Computed values

When an As vacancy close to the interface between Al2O3 and the As-terminated In0.5Ga0.5As(001) surface (IF 1, upper As-terminated (001) In0.5Ga0.5As face against Al2O3, depth 3.8 Å in In0.5Ga0.5As, NN: 2 Ga, 2 In) is calculated with HISS (remark: one site in one model; the defect moves or rebonds away from this site; includes a wider rearrangement of the stack; not converged with the cell's size; the same calculation in HSE06 missed its lab check), the -1/-3 CTL relative to the In0.5Ga0.5As VBM is 0.62 eV.